Simulation summary

Task: estimate the r2SCAN result for F on C's site at the Si core of the basal 90° Shockley partial in hexagonal SiC (space group P6_3mc) (4H polytype, Burgers vector 1/3⟨1-100⟩, line along ⟨11-20⟩, glide plane (0001), core structure: glide set, with the double-period reconstruction, one defect per 12.3 Å of line).
Answer: shortest bond length of F at the dislocation core in the +1 charge state 1.71 Å, net atomic charge of F at the dislocation core from Löwdin population analysis, charge state +1 -0.44 e, core-centre distance of the minimum-energy site, charge +1 0.7 Å and excess Voronoi volume of its most stable site in the clean dislocation core, for charge state +1 2.7 %

Q: What does PBEsol give for interstitial F at the 1/2⟨111⟩ edge dislocation in cubic W (space group Im-3m) (1/2⟨111⟩(110) slip system, dislocation line along ⟨112⟩, one defect every 7.7 Å along the dislocation)?
A: The nearest-neighbor distance of F at the dislocation core is 2.15 Å, the Löwdin Q(F), core site is -0.38 e, the distance of the lowest-energy site from the dislocation core centre is 1.9 Å and the Voronoi excess volume of its most favourable core site before segregation is 7.4 %.